DFT results

| compound | space group | case | method | H<sub>2</sub>O adsorption energy (BEEF-vdW) [eV] | NH<sub>3</sub> adsorption energy (BEEF-vdW) [eV] | ΔE(*H<sub>2</sub>O) − ΔE(*NH<sub>3</sub>) from DFT with BEEF-vdW [eV] |
|---|---|---|---|---|---|---|
| Ag<sub>2</sub>Pt<sub>5</sub>Mg | P2/m | (001) facet, slab: large | BEEF-vdW, on RPBE's structures | -0.15 | -0.63 | 0.48 |